Relaxed structures from a DFT study of these cases:
- an O vacancy with added 2 H near the interface of amorphous HfO2 on amorphous SiO2
- an O vacancy near the interface of amorphous HfO2 on amorphous SiO2

They can include metastable forms and reference structures, such as a clean host or a free molecule. Learned potentials proposed many of the starting structures, and made any amorphous part.

A periodic cell (H2Hf40O149Si35), relaxed in r2SCAN:
226
Lattice="11 0 0 0 11 0 0 0 24.3671" pbc="T T T"
O 6.976 3.692 0.072
Hf 8 7.377 0.137
Si 7.942 2.378 0.18
Hf 3.253 10.767 0.235
O 0.728 8.704 0.524
O 1.144 3.277 0.576
O 6.98 1.259 0.932
Hf 4.295 7.619 0.913
O 9.268 2.814 1.054
Hf 10.552 4.648 1.147
O 1.559 0.26 1.29
O 6.213 8.038 1.25
Hf 10.759 10.34 1.331
O 8.678 5.809 1.404
O 8.993 8.705 1.442
Hf 7.242 10.102 1.512
O 3.927 0.896 1.868
O 3.382 9.286 1.883
O 9.007 0.169 1.981
Hf 2.176 2.114 2.074
O 0.59 5.908 2.312
O 4.138 3.376 2.486
O 3.385 6.726 2.473
Hf 5.622 1.964 2.671
O 7.342 3.022 2.939
O 5.787 10.811 2.919
O 0.171 1.523 2.953
O 0.178 9.127 2.999
Hf 9.236 1.929 3.1
Hf 7.819 4.994 3.107
O 9.767 4.163 3.201
Hf 1.611 7.643 3.249
O 1.558 3.534 3.427
O 7.557 9.239 3.369
O 5.91 5.546 3.513
Hf 9.31 8.307 3.484
Hf 3.675 10.473 3.506
Hf 3.962 5.077 3.636
O 2.536 1.049 3.933
O 8.266 6.676 4.221
Hf 0.345 4.998 4.34
O 8.19 0.65 4.381
O 10.913 7.12 4.483
O 2.728 8.786 4.489
O 5.418 1.704 4.631
O 2.169 5.994 4.609
Hf 6.626 10.225 4.868
Hf 1.117 2.041 4.997
O 9.976 2.422 5.176
O 4.634 10.244 5.232
O 3.868 3.894 5.28
O 7.481 4.455 5.345
O 6.14 8.269 5.422
O 9.312 9.06 5.402
O 4.493 6.329 5.549
O 0.277 0.232 5.638
Hf 6.556 6.32 5.625
O 1.25 3.888 5.881
O 10.083 5.28 5.96
Hf 9.218 0.366 6.097
Hf 4.136 8.413 6.143
Hf 4.513 2.249 6.338
Hf 9.933 7.318 6.327
Hf 8.895 3.708 6.471
O 2.447 1.634 6.631
Hf 2.767 5.205 6.564
O 7.327 10.702 6.712
O 8.073 6.803 7.021
O 8.474 1.865 7.203
O 0.516 8.231 7.162
Hf 0.928 10.247 7.205
O 2.841 9.732 7.35
O 4.935 0.619 7.546
O 3.237 7.032 7.496
O 6.021 2.924 7.563
O 1.138 5.704 7.797
O 9.906 10.44 7.815
O 3.544 3.714 7.859
O 5.136 8.784 7.886
O 5.886 5.793 8.079
O 10.984 2.865 8.18
Hf 6.823 1.035 8.266
H 10.228 2.299 8.402
O 8.896 4.314 8.398
Hf 2.012 2.283 8.533
O 1.02 0.475 8.757
Hf 1.693 7.502 8.751
Hf 7.851 6.058 8.943
Hf 4.106 10.347 8.954
Hf 5.165 4.054 9.245
O 9.869 6.59 9.185
H 1.761 4.02 9.303
Hf 10.969 4.693 9.278
Hf 4.937 7.369 9.318
O 3.429 1.305 9.515
O 6.163 10.484 9.585
O 8.522 1.176 9.67
O 3.229 8.516 9.658
O 0.482 8.978 9.714
O 6.983 7.646 9.763
Hf 10.235 10.812 9.812
O 3.888 5.776 9.946
O 6.019 2.247 10.055
O 6.942 4.652 10.181
O 1.133 6.238 10.377
Hf 8.004 2.922 10.632
O 9.135 9.303 10.744
O 3.913 3.616 10.928
O 9.84 3.792 10.876
Hf 10.428 7.654 10.892
Hf 7.105 9.363 10.982
O 10.904 1.08 11.112
O 5.161 8.358 11.263
O 3.932 10.608 11.257
Hf 4.17 1.687 11.45
Hf 2.56 5.057 11.463
O 8.892 6.623 11.757
Hf 0.212 2.781 12.019
Si 4.196 9.306 12.182
O 7.316 10.895 12.181
O 2.385 1.957 12.396
O 7.9 2.431 12.493
O 0.435 7.499 12.566
O 5.45 1.613 12.928
O 7.245 8.184 12.941
O 2.9 8.702 12.935
Si 7.006 1.193 13.078
O 3.462 5.868 13.061
O 1.016 4.396 13.185
Si 8.356 6.99 13.215
O 5.193 9.713 13.431
Si 1.851 1.458 13.878
O 0.324 1.91 13.862
O 7.682 5.769 14.023
O 2.06 10.886 13.98
Si 0.061 7.506 14.127
Si 6.169 8.637 14.135
O 9.448 7.708 14.177
Si 2.278 9.349 14.305
Si 4.325 6.009 14.407
O 5.377 7.272 14.412
O 9.671 4.195 14.477
O 7.428 0.897 14.609
Si 0.271 4.59 14.643
O 5.068 4.578 14.641
O 0.878 8.723 14.785
O 0.426 6.172 14.942
O 2.799 2.176 14.957
Si 8.345 4.827 15.176
O 7.079 9.341 15.274
O 3.32 9.197 15.529
Si 7.682 10.806 15.75
O 7.228 3.806 15.777
O 3.541 6.283 15.822
O 0.719 3.87 16.018
Si 5.611 3.854 15.992
O 9.237 10.862 16.233
O 5.008 2.372 16.262
Si 3.457 1.939 16.405
O 8.836 5.756 16.408
O 3.218 0.43 16.887
O 0.371 1.345 16.895
Si 3.389 9.849 17.001
O 6.857 0.191 17.078
Si 0.973 2.842 17.233
O 5.037 4.698 17.272
Si 4.304 6.155 17.255
Si 10.044 0.578 17.453
O 2.579 2.809 17.457
O 5.569 7.148 17.462
O 4.83 9.623 17.63
Si 8.959 5.733 18.01
O 2.372 9.086 17.995
Si 6.176 10.255 18.181
O 9.19 1.713 18.26
O 3.241 6.548 18.413
O 10.307 6.486 18.471
O 0.273 3.289 18.63
O 8.839 4.233 18.561
O 7.073 8.969 18.589
O 10.375 10.475 18.595
O 7.77 6.488 18.735
Si 6.522 7.451 18.732
Si 9.733 3.015 19.07
Si 2.624 7.906 19.084
O 5.915 0.15 19.485
O 1.241 7.559 19.769
Si 10.698 7.182 19.873
Si 9.865 10.144 20.1
O 5.813 7.151 20.152
O 9.873 8.536 20.233
O 3.596 8.459 20.276
O 8.383 10.711 20.417
Si 6.97 0.452 20.657
O 9.595 2.866 20.686
O 7.144 2.045 20.756
O 10.462 6.126 21.09
Si 4.643 7.592 21.163
O 10.862 10.874 21.162
Si 8.264 2.831 21.612
O 3.835 6.313 21.742
O 7.709 4.301 21.979
O 6.29 10.947 22.024
O 5.352 8.484 22.337
Si 0.371 0.331 22.619
O 0.922 1.875 22.597
Si 10.625 6.579 22.642
O 0.985 7.524 22.586
O 5.127 4.246 22.675
O 2.524 4.125 22.794
Si 3.802 5.159 22.896
O 8.456 2.037 23.032
Si 6.09 9.743 23.046
O 1.682 10.295 22.952
Si 6.622 4.636 23.146
O 9.373 7.444 23.127
Si 1.899 2.81 23.516
Si 1.545 8.683 23.524
O 6.731 6.167 23.567
O 10.762 5.352 23.696
O 10.382 0.018 23.829
O 7.471 9.37 23.814
O 3.134 8.623 23.858
O 3.026 1.8 24.109
O 3.877 5.928 24.309
O 5.212 10.288 24.311

A periodic cell (H2Hf40O149Si35, charge +1, net moment 1 μB), relaxed in r2SCAN:
226
Lattice="11 0 0 0 11 0 0 0 24.3671" pbc="T T T"
O 6.996 3.655 0.104
Hf 8.005 7.361 0.116
Si 7.988 2.35 0.172
Hf 3.235 10.717 0.253
O 0.749 8.609 0.486
O 1.141 3.273 0.576
O 7.04 1.207 0.915
Hf 4.313 7.58 0.924
O 9.308 2.801 1.049
Hf 10.574 4.662 1.128
Hf 10.764 10.218 1.25
O 1.517 0.222 1.327
O 8.699 5.75 1.311
O 6.229 8.042 1.276
O 9.018 8.661 1.454
Hf 7.297 10.076 1.526
O 3.928 0.838 1.866
O 3.373 9.239 1.895
O 9.104 0.156 1.993
Hf 2.21 2.113 2.052
O 0.567 5.935 2.345
O 4.175 3.297 2.402
O 3.381 6.696 2.487
Hf 5.659 1.901 2.608
O 7.382 2.945 2.902
O 5.818 10.783 2.892
O 0.263 1.702 3.018
Hf 7.788 4.925 2.971
O 0.206 9.085 2.995
Hf 9.291 1.925 3.09
O 9.772 4.178 3.202
Hf 1.644 7.623 3.277
O 1.777 3.667 3.396
O 5.851 5.466 3.406
O 7.644 9.284 3.406
Hf 9.362 8.29 3.523
Hf 3.669 10.454 3.509
Hf 3.842 4.949 3.55
O 2.576 1.065 3.932
O 8.218 6.653 4.028
O 8.255 0.652 4.399
Hf 0.338 5.02 4.356
O 2.722 8.798 4.521
O 5.485 1.684 4.598
O 2.175 6.009 4.636
O 10.889 7.095 4.572
Hf 6.648 10.273 4.857
Hf 1.146 2.057 4.979
O 9.992 2.437 5.186
O 7.468 4.443 5.221
O 4.655 10.267 5.214
O 3.952 3.935 5.301
Hf 6.545 6.361 5.342
O 6.158 8.319 5.368
O 9.353 9.001 5.484
O 4.535 6.363 5.599
O 0.333 0.233 5.652
O 1.285 3.906 5.849
Hf 9.273 0.366 6.111
O 10.092 5.26 6.052
Hf 4.167 8.436 6.161
Hf 4.568 2.245 6.275
Hf 8.826 3.698 6.398
Hf 9.89 7.284 6.463
O 2.539 1.7 6.571
Hf 2.825 5.226 6.571
O 7.374 10.688 6.718
O 7.901 6.669 6.942
Hf 0.973 10.068 7.123
O 8.504 1.857 7.209
O 0.569 8.067 7.25
O 2.922 9.842 7.221
O 4.984 0.655 7.523
O 3.179 7.073 7.5
O 6.065 2.932 7.55
O 9.972 10.409 7.823
O 3.509 3.74 7.922
O 5.13 8.787 7.925
O 1.256 5.497 7.958
O 10.961 2.82 8.059
Hf 6.873 0.993 8.264
H 10.197 2.255 8.268
Hf 1.985 2.214 8.444
O 8.832 4.298 8.356
O 5.645 5.764 8.399
O 1.173 0.347 8.651
Hf 7.694 6.047 8.911
Hf 4.08 10.44 8.92
O 9.741 6.63 8.988
Hf 1.769 7.353 8.975
Hf 10.779 4.717 9.097
Hf 5.197 3.913 9.217
Hf 4.842 7.45 9.387
O 3.464 1.445 9.517
O 3.159 8.73 9.595
O 6.155 10.495 9.567
O 8.571 1.123 9.674
O 6.931 7.651 9.785
O 0.475 8.871 9.771
Hf 10.329 10.746 9.79
H 1.413 3.62 9.889
O 6.064 2.199 10.08
O 3.322 6.226 10.072
O 6.993 4.564 10.173
O 0.796 6.069 10.453
Hf 8.094 2.884 10.619
O 9.117 9.318 10.723
O 9.965 3.752 10.782
O 0.1 1.126 10.926
O 3.967 3.816 10.935
Hf 10.322 7.584 10.876
Hf 7.095 9.399 10.977
O 5.102 8.45 11.267
O 3.959 10.745 11.297
Hf 4.231 1.808 11.462
Hf 2.495 5.171 11.612
O 8.786 6.579 11.73
Hf 0.375 2.782 11.956
Si 4.173 9.418 12.204
O 7.279 10.913 12.194
O 2.439 2.046 12.415
O 7.983 2.422 12.48
O 0.38 7.514 12.528
O 5.5 1.721 12.938
O 7.175 8.186 12.921
O 2.86 8.777 12.9
Si 7.038 1.232 13.09
O 0.944 4.463 13.178
O 3.433 5.935 13.176
Si 8.274 6.978 13.195
O 5.16 9.76 13.476
O 0.329 1.921 13.765
Si 1.87 1.502 13.884
O 7.619 5.768 14.027
O 2.082 10.938 13.971
Si 0 7.551 14.09
O 9.385 7.714 14.119
Si 6.151 8.678 14.152
Si 2.228 9.389 14.285
O 9.634 4.242 14.526
Si 4.321 6.058 14.511
O 5.364 7.324 14.487
O 7.448 0.936 14.617
O 5.05 4.616 14.707
Si 0.221 4.656 14.656
O 0.794 8.804 14.709
O 0.391 6.241 14.936
O 2.777 2.224 14.98
Si 8.295 4.864 15.206
O 7.108 9.377 15.25
O 3.233 9.189 15.527
Si 7.719 10.831 15.744
O 7.21 3.817 15.811
O 3.541 6.311 15.923
O 0.731 3.913 15.995
Si 5.596 3.86 16.043
O 9.282 10.881 16.193
O 4.995 2.371 16.277
Si 3.443 1.949 16.428
O 8.757 5.835 16.417
O 3.188 0.433 16.876
O 0.376 1.392 16.86
Si 3.394 9.852 16.987
O 6.928 0.202 17.094
Si 0.969 2.886 17.222
O 5.031 4.68 17.339
Si 4.312 6.144 17.348
Si 10.065 0.601 17.427
O 2.571 2.833 17.469
O 5.582 7.131 17.535
O 4.883 9.65 17.505
Si 8.95 5.762 18.013
O 2.442 9.089 18.04
O 9.199 1.725 18.237
Si 6.194 10.263 18.159
O 10.325 6.485 18.441
O 8.824 4.244 18.511
O 3.259 6.534 18.51
O 0.259 3.328 18.611
O 7.064 8.977 18.617
O 10.401 10.491 18.562
O 7.808 6.516 18.813
Si 6.542 7.456 18.792
Si 9.72 3.035 19.043
Si 2.643 7.912 19.139
O 5.906 0.156 19.463
Si 10.692 7.191 19.847
O 1.231 7.592 19.77
Si 9.875 10.151 20.061
O 5.831 7.15 20.208
O 9.855 8.543 20.192
O 3.602 8.452 20.349
O 8.403 10.744 20.376
Si 6.972 0.445 20.634
O 9.576 2.888 20.66
O 7.128 2.039 20.77
O 10.446 6.128 21.058
O 10.891 10.852 21.127
Si 4.655 7.57 21.216
Si 8.262 2.828 21.604
O 3.854 6.282 21.781
O 7.705 4.29 22.006
O 6.314 10.898 21.995
O 5.373 8.443 22.399
O 1.001 7.498 22.533
Si 0.384 0.29 22.59
O 0.926 1.837 22.602
Si 10.636 6.563 22.61
O 5.13 4.199 22.721
O 2.531 4.087 22.798
Si 3.806 5.12 22.923
O 8.489 2.03 23.02
O 1.697 10.256 22.951
O 9.383 7.423 23.116
Si 6.096 9.737 23.057
Si 6.622 4.604 23.179
Si 1.89 2.783 23.522
Si 1.576 8.63 23.488
O 6.709 6.136 23.612
O 10.801 5.346 23.673
O 7.478 9.369 23.838
O 10.377 10.948 23.78
O 3.154 8.578 23.862
O 2.995 1.773 24.162
O 3.87 5.881 24.346
O 5.192 10.304 24.289

A periodic cell (H2Hf40O149Si35, charge +2), relaxed in r2SCAN:
226
Lattice="11 0 0 0 11 0 0 0 24.3671" pbc="T T T"
Hf 8.038 7.348 0.137
Si 8.037 2.333 0.21
O 7.039 3.636 0.162
Hf 3.259 10.695 0.272
O 0.808 8.584 0.518
O 1.189 3.273 0.588
O 7.079 1.179 0.927
Hf 4.346 7.558 0.927
O 9.35 2.782 1.101
Hf 10.61 4.646 1.143
O 8.733 5.717 1.321
O 6.259 8.036 1.303
Hf 10.793 10.187 1.268
O 1.539 0.208 1.379
O 9.044 8.641 1.48
Hf 7.317 10.043 1.534
O 3.947 0.814 1.891
O 3.391 9.212 1.912
O 9.141 0.134 2.027
Hf 2.24 2.112 2.072
O 4.203 3.271 2.403
O 0.559 5.945 2.373
O 3.396 6.656 2.478
Hf 5.69 1.874 2.592
O 7.413 2.908 2.935
O 5.841 10.752 2.895
Hf 7.817 4.895 2.97
O 0.222 9.058 3.026
O 0.294 1.716 3.076
Hf 9.306 1.892 3.123
O 9.79 4.157 3.246
Hf 1.672 7.608 3.267
O 1.823 3.708 3.374
O 5.868 5.41 3.433
O 7.663 9.253 3.423
Hf 3.679 10.442 3.519
Hf 3.822 4.913 3.551
Hf 9.38 8.271 3.561
O 2.626 1.088 3.997
O 8.218 6.625 4.023
O 8.273 0.611 4.431
Hf 0.337 5.018 4.375
O 2.752 8.773 4.526
O 5.501 1.652 4.579
O 2.169 6.013 4.645
O 10.879 7.073 4.628
Hf 6.665 10.232 4.862
Hf 1.132 2.027 5.015
O 9.979 2.389 5.247
O 4.668 10.251 5.221
O 3.923 3.911 5.323
O 7.507 4.412 5.269
Hf 6.529 6.314 5.319
O 6.152 8.282 5.381
O 9.361 8.994 5.541
O 4.512 6.348 5.592
O 0.332 0.2 5.704
O 1.28 3.892 5.834
O 10.11 5.229 6.148
Hf 9.265 0.334 6.151
Hf 4.497 2.172 6.194
Hf 4.171 8.421 6.162
Hf 8.854 3.665 6.443
Hf 9.917 7.265 6.508
O 2.48 1.655 6.639
Hf 2.806 5.239 6.571
O 7.378 10.627 6.74
O 7.904 6.656 6.914
O 8.401 1.838 7.197
O 2.912 9.821 7.229
Hf 0.978 10.105 7.221
O 0.574 8.117 7.294
O 4.935 0.591 7.478
O 5.93 2.901 7.475
O 3.212 7.063 7.548
O 3.413 3.781 7.957
O 1.246 5.547 7.976
O 5.115 8.809 7.952
O 10.027 10.546 7.953
Hf 6.749 0.977 8.205
O 0.09 2.885 8.217
O 5.621 5.749 8.318
Hf 1.959 2.25 8.489
O 8.709 4.18 8.508
H 9.14 1.587 8.768
Hf 7.666 6.078 8.846
O 1.324 0.299 8.871
O 9.715 6.591 8.946
Hf 4.002 10.44 8.931
Hf 1.76 7.33 8.998
Hf 5.125 3.911 9.14
Hf 10.808 4.641 9.121
Hf 4.821 7.43 9.356
O 3.597 1.518 9.511
O 8.677 1.264 9.573
O 3.155 8.698 9.629
O 6.141 10.544 9.598
O 6.933 7.661 9.737
O 0.498 8.868 9.808
O 6.199 2.275 9.948
Hf 10.472 10.701 9.923
H 1.503 3.713 10.05
O 3.315 6.173 10.097
O 6.857 4.737 10.251
Hf 8.024 3.159 10.434
O 0.786 6.071 10.497
O 9.097 9.293 10.625
O 9.922 3.836 10.84
Hf 10.279 7.556 10.848
O 4.008 3.787 10.917
Hf 7.079 9.379 10.953
O 5.118 8.424 11.242
O 10.804 1.101 11.272
O 3.911 10.716 11.266
Hf 4.215 1.786 11.467
Hf 2.479 5.029 11.525
O 8.84 6.584 11.857
O 7.465 10.933 12.088
Si 4.174 9.394 12.167
O 2.519 2.062 12.407
O 8.27 2.385 12.368
Hf 10.391 2.597 12.46
O 0.31 7.807 12.48
O 5.707 1.809 12.767
Si 7.189 1.23 12.975
O 0.816 4.212 12.98
O 7.216 8.216 12.954
O 2.94 8.709 12.951
O 3.346 5.849 13.085
Si 8.33 7.047 13.303
O 5.223 9.818 13.37
Si 1.916 1.495 13.815
O 0.339 1.763 13.948
O 2.16 10.92 13.873
Si 0.035 7.64 14.049
Si 6.124 8.706 14.127
O 7.696 5.838 14.162
O 9.427 7.801 14.231
O 9.62 4.088 14.27
Si 2.322 9.399 14.309
Si 4.268 6.056 14.403
O 5.291 7.347 14.358
O 7.566 0.942 14.514
Si 0.228 4.605 14.483
O 5.051 4.644 14.619
O 0.416 6.185 14.629
O 0.925 8.752 14.791
O 2.779 2.244 14.937
Si 8.362 4.744 15.164
O 7.039 9.421 15.254
O 3.352 9.298 15.546
O 7.191 3.786 15.743
Si 7.689 10.874 15.723
O 3.444 6.31 15.785
O 0.679 3.934 15.863
Si 5.57 3.918 15.986
O 4.923 2.462 16.302
O 9.225 10.916 16.252
Si 3.367 2.021 16.421
O 9.143 5.424 16.389
O 3.045 0.519 16.888
O 0.291 1.474 16.879
O 6.834 0.325 17.004
Si 3.348 9.951 17.032
Si 0.88 2.979 17.164
O 5.068 4.843 17.233
Si 4.192 6.222 17.233
O 2.481 2.949 17.416
O 5.294 7.387 17.445
Si 10.004 0.673 17.474
O 4.782 9.888 17.683
Si 8.923 5.728 17.967
O 2.39 9.082 17.994
O 7.613 6.59 18.139
Si 6.184 10.422 18.164
O 9.132 1.816 18.261
O 3.096 6.482 18.391
O 0.129 3.51 18.499
O 10.194 6.55 18.495
O 7.028 9.079 18.512
Si 6.447 7.565 18.571
O 10.376 10.576 18.605
O 8.673 4.354 18.769
Si 9.656 3.123 19.084
Si 2.598 7.885 19.078
O 6.006 0.309 19.479
O 1.194 7.62 19.76
Si 10.656 7.227 19.881
O 5.926 7.152 20.053
Si 9.892 10.192 20.107
O 3.639 8.357 20.246
O 9.833 8.583 20.228
O 8.438 10.796 20.452
Si 7.021 0.521 20.699
O 9.652 2.897 20.7
O 7.186 2.11 20.864
O 10.445 6.147 21.082
Si 4.746 7.53 21.103
O 10.946 10.85 21.156
Si 8.354 2.865 21.672
O 3.994 6.227 21.713
O 6.332 10.934 22.027
O 7.816 4.327 22.104
O 5.434 8.447 22.278
Si 0.428 0.283 22.622
O 0.971 1.828 22.63
Si 10.671 6.553 22.635
O 1.042 7.479 22.55
O 5.202 4.163 22.749
O 2.6 4.066 22.793
Si 3.882 5.102 22.893
Si 6.117 9.716 23.029
O 1.736 10.242 22.988
O 8.577 2.037 23.071
Si 6.677 4.593 23.236
O 9.43 7.418 23.158
Si 1.944 2.779 23.535
Si 1.621 8.606 23.509
O 10.84 5.327 23.69
O 6.718 6.127 23.671
O 7.489 9.338 23.834
O 10.417 10.93 23.807
O 3.201 8.556 23.864
O 3.029 1.756 24.194
O 3.906 5.889 24.303
O 5.202 10.252 24.274

A periodic cell (H2Hf40O149Si35, charge +2), relaxed in r2SCAN:
226
Lattice="11 0 0 0 11 0 0 0 24.3671" pbc="T T T"
Hf 7.991 7.373 0.097
Si 7.993 2.338 0.201
O 7.021 3.669 0.17
Hf 3.244 10.695 0.269
O 0.736 8.607 0.515
O 1.145 3.275 0.618
O 7.016 1.194 0.912
Hf 4.304 7.557 0.955
O 9.316 2.776 1.075
Hf 10.567 4.665 1.122
O 8.694 5.761 1.267
O 6.222 8.059 1.304
Hf 10.762 10.21 1.312
O 1.528 0.176 1.4
O 8.991 8.647 1.48
Hf 7.296 10.07 1.532
O 3.905 0.816 1.907
O 3.414 9.23 1.889
O 9.08 0.159 2.028
Hf 2.179 2.074 2.093
O 4.144 3.266 2.437
O 0.558 5.886 2.387
O 3.334 6.665 2.509
Hf 5.639 1.874 2.595
O 7.354 2.911 2.908
Hf 7.744 4.895 2.883
O 5.805 10.756 2.876
O 0.252 1.604 3.087
Hf 9.304 1.938 3.126
O 9.719 4.21 3.132
O 0.168 9.011 3.054
Hf 1.585 7.52 3.342
O 5.806 5.432 3.389
O 1.725 3.609 3.456
Hf 9.314 8.217 3.512
O 7.694 9.361 3.476
Hf 3.602 10.412 3.524
Hf 3.814 4.923 3.566
O 8.108 6.643 3.928
O 2.576 1.054 3.999
Hf 0.28 4.869 4.418
O 8.354 0.721 4.531
O 2.721 8.741 4.526
O 5.549 1.595 4.616
O 10.79 6.973 4.621
O 2.116 5.945 4.683
Hf 6.566 10.348 4.832
Hf 1.144 2.012 5.076
O 10.121 2.774 5.101
O 7.494 4.454 5.178
O 4.586 10.283 5.244
O 3.99 3.898 5.318
Hf 6.517 6.369 5.28
O 6.114 8.347 5.339
O 9.339 8.909 5.541
O 4.5 6.37 5.563
O 0.315 0.225 5.883
O 1.363 3.861 5.929
Hf 9.286 10.893 6.117
O 10.117 5.191 6.24
Hf 4.146 8.437 6.175
Hf 4.574 2.185 6.26
Hf 8.803 3.692 6.381
O 2.547 1.638 6.649
Hf 2.848 5.207 6.581
Hf 9.947 7.197 6.562
O 7.316 10.66 6.72
O 7.891 6.627 6.893
O 8.758 1.728 7.185
O 0.634 8.048 7.236
O 2.9 9.845 7.323
Hf 0.959 10.06 7.432
O 6.167 2.869 7.459
O 4.983 0.64 7.568
O 3.254 7.048 7.561
H 9.44 1.857 7.88
O 3.551 3.708 7.921
O 5.143 8.79 7.942
O 1.318 5.495 8.009
O 9.892 10.323 7.966
O 0.085 2.865 8.237
Hf 6.866 0.935 8.269
O 5.654 5.735 8.332
Hf 1.973 2.253 8.476
O 8.742 4.139 8.461
O 1.09 0.413 8.926
Hf 7.69 6.04 8.854
O 9.741 6.584 8.883
Hf 1.805 7.311 9.002
Hf 4.1 10.421 8.983
Hf 10.821 4.629 9.111
Hf 5.216 3.886 9.156
Hf 4.853 7.414 9.36
O 3.496 1.422 9.546
O 8.584 1.175 9.606
O 6.193 10.489 9.595
O 6.964 7.633 9.746
O 3.197 8.687 9.655
O 0.505 8.876 9.664
Hf 10.257 10.879 9.937
O 6.15 2.217 9.984
H 1.536 3.711 10.035
O 3.343 6.169 10.115
O 6.929 4.646 10.208
Hf 8.106 3.02 10.396
O 0.806 6.071 10.489
O 9.12 9.311 10.679
O 9.934 3.828 10.841
Hf 10.336 7.607 10.797
O 4.046 3.782 10.875
Hf 7.108 9.346 10.994
O 5.15 8.399 11.26
O 4.002 10.708 11.289
O 10.705 1.15 11.36
Hf 4.25 1.787 11.461
Hf 2.509 5.013 11.527
O 8.869 6.611 11.781
O 7.436 10.918 12.121
Si 4.214 9.375 12.188
O 2.561 2.142 12.411
O 8.255 2.394 12.394
O 0.337 7.818 12.445
Hf 10.369 2.669 12.539
O 5.698 1.798 12.81
O 2.944 8.717 12.934
Si 7.185 1.228 13.001
O 0.836 4.26 13.005
O 7.227 8.19 12.951
O 3.389 5.839 13.084
Si 8.357 7.021 13.241
O 5.241 9.781 13.412
Si 1.957 1.541 13.806
O 2.198 10.962 13.811
O 0.385 1.811 13.966
Si 0.047 7.665 14.015
O 7.725 5.799 14.086
O 9.438 7.779 14.183
Si 6.165 8.683 14.155
O 9.663 4.102 14.302
Si 2.308 9.44 14.267
Si 4.294 6.044 14.417
O 5.335 7.325 14.406
O 7.592 0.942 14.535
Si 0.272 4.652 14.515
O 5.069 4.628 14.637
O 0.455 6.234 14.642
O 0.892 8.825 14.734
O 2.821 2.252 14.952
Si 8.374 4.762 15.155
O 7.106 9.409 15.256
O 3.31 9.312 15.516
Si 7.762 10.862 15.728
O 7.216 3.803 15.756
O 3.456 6.299 15.791
O 0.717 3.985 15.899
Si 5.592 3.91 16.005
O 9.312 10.924 16.221
O 4.962 2.448 16.326
Si 3.398 2.022 16.439
O 9.133 5.494 16.363
O 3.052 0.527 16.912
O 0.339 1.505 16.883
O 6.964 0.297 17.049
Si 3.374 9.957 16.997
Si 0.921 3.007 17.187
O 5.074 4.834 17.247
Si 4.178 6.201 17.253
O 2.524 2.969 17.428
Si 10.05 0.695 17.463
O 5.26 7.374 17.515
O 4.866 9.897 17.499
Si 8.928 5.759 17.951
O 2.462 9.086 17.996
Si 6.207 10.403 18.147
O 9.167 1.841 18.234
O 7.597 6.582 18.155
O 3.056 6.454 18.391
O 0.168 3.519 18.529
O 10.193 6.596 18.471
Si 6.429 7.536 18.624
O 6.994 9.053 18.583
O 10.407 10.608 18.611
O 8.708 4.372 18.734
Si 9.677 3.138 19.077
Si 2.607 7.878 19.074
O 5.951 0.302 19.445
O 1.187 7.671 19.745
Si 10.651 7.265 19.863
O 5.929 7.097 20.107
Si 9.875 10.223 20.098
O 3.656 8.334 20.238
O 9.818 8.614 20.215
O 8.408 10.827 20.388
Si 6.983 0.533 20.653
O 9.618 2.908 20.693
O 7.146 2.122 20.819
O 10.434 6.175 21.054
Si 4.737 7.511 21.13
O 10.889 10.873 21.19
Si 8.306 2.869 21.649
O 3.96 6.23 21.752
O 6.317 10.935 21.986
O 7.767 4.33 22.087
O 5.413 8.454 22.29
O 1.004 7.509 22.544
Si 10.64 6.573 22.613
Si 0.389 0.3 22.651
O 0.929 1.845 22.651
O 2.561 4.071 22.82
O 5.163 4.155 22.769
Si 3.846 5.099 22.925
Si 6.093 9.742 23.012
O 1.701 10.258 23
O 8.505 2.038 23.051
O 9.386 7.431 23.124
Si 6.641 4.604 23.229
Si 1.575 8.623 23.522
Si 1.903 2.787 23.563
O 6.672 6.144 23.645
O 10.814 5.347 23.663
O 7.461 9.374 23.831
O 3.156 8.551 23.88
O 10.392 10.96 23.853
O 2.982 1.76 24.22
O 5.171 10.299 24.234
O 3.876 5.875 24.341
